First-principles data

Q: What does r²SCAN+SOC give for Hf₂Co₃Ir (R3̄m, rhombohedral)?
A: The orbital moments (spins along c, Hf) is -0.015 μB and the orbital moments (spins along a, Hf) is -0.032 μB.